trigonal GaAl2N3 (P-3m1) (+1.2% shear strain between [0001] and [1-100]) was studied in DFT (PBEsol), where its lowest zone-center optical phonon frequency (negative if imaginary) equals 163.4 cm^-1, its average κ_L at 300 K equals 19.71 W/m-K, its lattice thermal conductivity perpendicular to the c axis at 300 K equals 21.34 W/m-K, its phonon thermal conductivity along the c-axis at 300 K equals 16.44 W/m-K and its orientation-averaged phonon thermal conductivity at 300 K for isotopically pure material equals 19.83 W/m-K.

Within HSE12s, orthorhombic CsRb4I2Cl3 (Immm) is found to have an average electron effective mass of 0.40 m₀.

Within DFT (PBEsol), tetragonal IrPtSn4 (P4/mmm) (+0.8% biaxial strain in the (001) plane) is found to have a lowest zone-center optical phonon frequency (negative if imaginary) of 84.63 cm^-1.

Within HSE06 hybrid DFT, orthorhombic Si2Ge3C (Imm2) (+1% biaxial strain in the (001) plane) is found to have a lowest zone-center optical phonon frequency (negative if imaginary) of 107.7 cm^-1.